- Mg4 Zr5 [I4/mmm], (100) face, 4.7 Å thick layer: DFT-LDA work function φ 3.60 eV
- ordered Sr0.5Ca2.5Zn2 [P4/mmm], (101) face, 10.8 Å thick layer: r2SCAN+rVV10 work function φ 3.17 eV
- C1 Hf2 Ni1 [Cmcm], (001) face, 6.7 Å thick layer: HSE06 hybrid DFT work function φ 3.34 eV
- Al4 Cu7 Ga1 [P-1], (001) face, 19.0 Å thick layer: HISS work function φ 4.72 eV
- Ag3 Sn4 [C2/m], (001) face, 16.6 Å thick layer: r2SCAN meta-GGA work function φ 4.24 eV
- Co1 Cu2 Pt1 [P4mm], (110) face, 7.5 Å thick layer: DFT-LDA work function φ 5.30 eV
- Ag1 Al2 Mg1 Sr1 [Imm2], (010) face, 6.8 Å thick layer: HSE12s work function φ 3.53 eV
- RhPd4Ni4 [I4/mmm], (110) surface, 11.2 Å film: HSE06 hybrid DFT (remark: doubtful: the cells may be in different spin or electronic states, so their differences needn't come from the stated change) work function φ 4.65 eV
- TaPt5 [Cmmm], (010) surface, 11.8 Å film: r2SCAN meta-GGA work function φ 4.89 eV
- CaAuIn [Pnma], (100) surface, 7.3 Å film: v2-sregTM work function φ 2.88 eV
- inverse Heusler Mn2CoGa, (110) face, 8.0 Å thick layer: HISS (remark: doubtful) work function φ 4.57 eV
- Co1 V8 [I4/mmm], (110) face, 12.3 Å thick layer: r2SCAN meta-GGA work function φ 4.92 eV
- Au4 Ga2 In1, thin (10-11)-oriented layer, slab thickness of about 11 Å, surface indexed in the ordered cell: DFT (PBEsol) work function φ 4.55 eV
- Ag2 Ge1 Sr2 [C2/c], (010) face, 6.0 Å thick layer: SOGGA work function φ 2.77 eV
- Ge2 Pd3 Si1 Ti3 [P-62m], (10-10) face, 17.0 Å thick layer: r2SCAN+D3(BJ)+SOC work function φ 3.70 eV
- LaPtRhGe2, (100) film, about 8 Å thick (on the ordered crystal's own axes), with Ni for the outermost Pt: r2SCAN meta-GGA work function φ 3.94 eV